Simulation summary

[RPBE] MgCo6Si5Ge [P-6m2] (remark: doubtful: it includes the strain energy of another functional's geometry): alloy formation enthalpy from the P6/mmm parent compounds MgCo6Ge6 and MgCo6Si6 = 14.02 meV per atom